Task: estimate the transition-state theory on rev-vdW-DF2//r2SCAN+rVV10 (no better than guessing on published processes) result for the initial uptake of HfCl4 after the inhibitor bis(dimethylamino)dimethylsilane (100 Pa; a layer with a one-molecule gap in each cell wherever it stays) on clean (110) surface of tungsten in comparison with amorphous SiO₂ bearing 4.1 OH per square nanometer (p_precursor = 10 Pa) (remark: this method missed its lab check on sticking probabilities; first steps on ideal surfaces, not a film's selectivity; one patch of a glass that a learned potential made; the slab has a lower form; this approach missed its lab check on selectivity; uptake on SiO2 may be too high; uptake on W(110) may be too high).
Answer: log10 of the W(110)/SiO₂ uptake rate ratio at 150 °C 2.3 and log10 of the W(110)/SiO₂ uptake rate ratio at 250 °C 2.8